According to r²SCAN+rVV10, Ca2SrMgSi2 (P21/c) (remark: doubtful: it includes the strain energy of another functional's geometry) has a formation energy of -0.4 eV per atom.
According to r²SCAN+rVV10, ordered Ga0.2Al0.8P (Imm2, orthorhombic) has a formation energy of -0.7 eV per atom.
As measured, MoO2 (P42/mnm) has a formation enthalpy of -1.879 eV/atom (tetragonal, TiO2 type, 298 K). At the DFT (PBEsol) level, rutile molybdenum dioxide (P42/mnm, tetragonal) shows a formation energy of -2.1 eV per atom.
At the DFT (PBE) level, C2 N2 Ti2 V1 Zr1 (P2/m, monoclinic) shows a formation energy of -1.2 eV per atom.
At the revTPSS level, Li1 Mo1 Na1 O6 Zr1 (R3, rhombohedral) (remark: doubtful: it includes the strain energy of another functional's geometry) shows a formation energy of -2.4 eV per atom.
According to DFT (PBE), Ge2 Nb1 Ti1 (Cmmm, orthorhombic) has a formation energy of -0.3 eV per atom.
Measurements on CaSO3 (phase not stated) find a formation enthalpy of -1156 kJ/mol (298 K). According to DFT (PBE), calcium sulfite (CaSO3) (Pnma, orthorhombic) has a formation energy of -2.1 eV per atom.
At the DFT (PBEsol) level, As1 Bi2 Ga3 (Imm2, orthorhombic) shows a formation energy of -0.1 eV per atom.
According to PW91, Ag2In3 (P-3m1) (remark: doubtful: it includes the strain energy of another functional's geometry) has a formation energy of 0.0 eV per atom.
According to r2SCAN meta-GGA, Ti3TaNb2C6 (P2/m) has a formation energy of -0.9 eV per atom.
According to DFT (PBE), Nb1 Si8 Ta1 Ti2 (C222, orthorhombic) (remark: doubtful: it includes the strain energy of another functional's geometry) has a formation energy of -0.5 eV per atom.
According to DFT (PBE), ordered Cd0.8Hg0.2Te (Imm2, orthorhombic) (remark: doubtful: it includes the strain energy of another functional's geometry) has a formation energy of -0.4 eV per atom.
At the r2SCAN meta-GGA level, CsRbAl2As2O7 (Imm2) shows a formation energy of -2.4 eV per atom.
According to DFT (PBE), Co1 Ni2 Pt1 Si4 (P21/m, monoclinic) has a formation energy of -0.5 eV per atom.
According to MACE-MPA-0 (machine-learned potential), Br1 Cl9 I2 Li12 (C2/m, monoclinic) has a formation energy of -1.8 eV per atom.
According to optB88-vdW, Ge2 Sb4 Se1 Te7 (Cm, monoclinic) (remark: doubtful: it includes the strain energy of another functional's geometry) has a formation energy of -0.1 eV per atom.